First-principles data

compound; space group; system; measured; method; theoretical direct gap Eg,dir [eV]
CuPt-ordered Ga2PAs; -; +2% (0001) biaxial strain, out-of-plane dimension fixed; GaP0.5As0.5 (alloy, F-43m): smallest direct gap 2.04 eV (polycrystal, 1e+17 carriers per cm³, 300 K, electroreflectance); PBE0@PBE; 2.082
trigonal AlScN2; P3m1, No. 156; constrained to the GaAlN2 lattice; -; PBE+rVV10L; 2.969